DFT results

We ran r2SCAN+U on cubic Eu2GdUO6 (Fm-3m, #225) and found that its europium site moment is 6.93 μB, its gadolinium site moment is 6.80 μB, its uranium site moment is 0.88 μB and its oxygen site moment is -0.05 μB. When monoclinic Cu2NiF8 (P2_1/c, #14) is calculated with r2SCAN+U, the copper site moment is 0.05 μB and the nickel site moment is 1.70 μB. We ran r2SCAN on Ag2GaSnS4 (I-4) and found that its tin site moment is 0.13 μB and its sulfur site moment is 0.11 μB. When TiV5Sn2 (P-4m2) is calculated with r2SCAN, the titanium site moment is -0.43 μB. When monoclinic PbVWO6 (C2, #5) is calculated with r2SCAN+U, the vanadium site moment is 0.80 μB. We ran r2SCAN on monoclinic Na2Sc2PaS6 (C2/m, #12) and found that its protactinium site moment is 0.87 μB. We ran r2SCAN on Y4CoCu3 (P4/mmm) and found that its cobalt site moment is 1.50 μB. We ran r2SCAN on orthorhombic ordered Hf0.0625Zr0.875Ti0.0625 (Amm2, #38) and found that its titanium site moment is 0.90 μB.